First-principles data

- Rb$_2$PbHgCl$_6$ [R$\bar{3}$]: r²SCAN+rVV10 E$_{hull}$ 40 meV atom⁻¹, cohesive energy of the solid 2.94 eV atom⁻¹, volumetric mass density 4.27 g/cm³, DFT+SOC formation energy -1.573 eV atom⁻¹
- PbMg(SO4)2 [C2/m]: r2SCAN meta-GGA avg. Bader charge (Pb) 1.60 e, avg. Bader charge (Mg) 1.79 e, avg. Bader charge (S) 4.11 e, avg. Bader charge (O) -1.45 e